Simulation summary

DFT (PBEsol) gives a neutral Mo self-interstitial in HfMoN<sub>2</sub> [P-6m2, No. 187] (32-atom simulation cell) a largest displacement of a host atom of 1.180 Å.
DFT (r2SCAN) gives neutral B at an interstitial site in Ni<sub>5</sub>Si [Pmmn, No. 59] (24-atom simulation cell) a largest displacement of a host atom of 0.118 Å.
DFT (r2SCAN) gives a neutral Ga interstitial in In2GaN3 [C2221] (24-atom cell) a largest displacement of a host atom of 0.894 Å.
DFT (r2SCAN) gives neutral B at an interstitial site in CaLa<sub>3</sub>Pd<sub>12</sub> [P4/mmm, No. 123] (32-atom simulation cell) a largest displacement of a host atom of 0.093 Å.
DFT (PBEsol) predicts that neutral O at an interstitial site in PtBi<sub>2</sub> [P-3m1, No. 164] (27-atom simulation cell) has a largest displacement of a host atom of 0.591 Å.
DFT (r2SCAN) gives a neutral Fe vacancy in Y<sub>2</sub>Fe<sub>2</sub>CSi<sub>2</sub> [C2/m, No. 12] (28-atom simulation cell) a largest displacement of a host atom of 0.264 Å.
DFT (r2SCAN) predicts that neutral H at an interstitial site in InAs [P4<sub>2</sub>/mnm, No. 136] (32-atom simulation cell) has a largest displacement of a host atom of 0.537 Å.
DFT (r2SCAN) predicts that a neutral F interstitial in MgPbSe2 [P-1] (32-atom cell) has a largest displacement of a host atom of 1.234 Å.
DFT (r2SCAN) gives a neutral Si interstitial in HfSiS [P4/nmm] (24-atom cell) a largest displacement of a host atom of 0.284 Å.
DFT (r2SCAN) gives a neutral Ba self-interstitial in BaSrMg<sub>4</sub> [F-43m, No. 216] (24-atom simulation cell) a largest displacement of a host atom of 1.486 Å.
DFT (r2SCAN) predicts that neutral O at an interstitial site in CaPtZnAl<sub>2</sub> [I4mm, No. 107] (25-atom simulation cell) has a largest displacement of a host atom of 0.146 Å.
DFT (r2SCAN) predicts that neutral O at an interstitial site in SrAu<sub>4</sub>ZnIn [I-4m2, No. 119] (28-atom simulation cell) has a largest displacement of a host atom of 0.463 Å.
DFT (r2SCAN) gives a neutral Rb vacancy in Rb<sub>2</sub>Zn<sub>2</sub>OS<sub>2</sub> [C2/m, No. 12] (28-atom simulation cell) a largest displacement of a host atom of 0.244 Å.
DFT (r2SCAN) gives a neutral Sn self-interstitial in Sr<sub>2</sub>PdNi<sub>3</sub>Sn<sub>4</sub> [P-4m2, No. 115] (30-atom simulation cell) a largest displacement of a host atom of 2.617 Å.
DFT (PBEsol) predicts that neutral B at an interstitial site in LaCr<sub>6</sub>S<sub>8</sub> [R-3, No. 148] (30-atom simulation cell) has a largest displacement of a host atom of 0.128 Å.
DFT (r2SCAN) predicts that a neutral Te self-interstitial in Y<sub>8</sub>Te [P-62m, No. 189] (27-atom simulation cell) has a largest displacement of a host atom of 0.386 Å.